According to r2SCAN meta-GGA, Rh2PtSn2 in Cmc21 has a formation energy from the elements of -0.40 eV atom⁻¹.

At the r2SCAN meta-GGA level, K2BiNpO6 in Fm-3m shows a formation energy from the elements of -2.20 eV atom⁻¹.

At the r2SCAN meta-GGA level, BaYTl₂ in P4/mmm, tetragonal shows a formation energy from the elements of -0.50 eV atom⁻¹.

At the r2SCAN meta-GGA level, AcMgReO₆ in P312, trigonal shows a formation energy from the elements of -2.65 eV atom⁻¹.